Simulation summary

BaTiS3 in Cmc21 by r²SCAN → ΔE_f -1.94 eV/atom